The I_Te defect (next to 1 Sn, 1 Ti and 1 Zr) in SnTiZr₂Te₈ in P2/m, No. 10 (substitution level 1/16) was studied in r²SCAN+D3(BJ), where its unit-cell parameter a equals 6.620 angstrom, its cell length b equals 8.102 angstrom, its lattice parameter c equals 6.960 angstrom, its ⟨d⟩ from the doped site to its 3 NNs equals 3.034 angstrom and its ΔV_atom/V_atom equals 1.662 %.